AMSET in r2SCAN run on pseudobrookite magnesium dititanate, temperature: 300, carriers: holes, doping: 19 finished: AMSET hole drift mobility at T = 300 K = 21 cm²/(V s), p-type Seebeck coefficient S (10¹⁹ cm⁻³, 300 K, AMSET) = 470 μV/K, (S²σ)_max for hole doping (AMSET, T = 300 K) = 60.7 μW/(cm K²)
vdW-DF-cx run on Sn2MoS2 in Amm2 finished: theoretical density = 6.17 g/cm³, ΔE vs. competing phases = 81 meV/atom, DOS(E_F) = 0.36 per eV per atom